Computed values

rev-vdW-DF2 gives the reaction CH2CO* + O* → CHCO* + OH* on Ru(10-15) (remark: a lower path, on which other bonds change too, may exist) a dTS(C-H), breaking bond of 1.37 Å, a dTS(H-O), forming bond of 1.25 Å, a rigid-slab imaginary frequency at the first-order saddle point, given as a positive number of 1428 1/cm, a net QTAIM charge on the adsorbate in the transition state of -1.32 e and a zero-point energy correction to the forward activation energy of -0.15 eV.